[LAK] α-ruthenocene (C10H10Ru), +4.5% shear strain between [100] and [001]: calculated E_g = 3.98 eV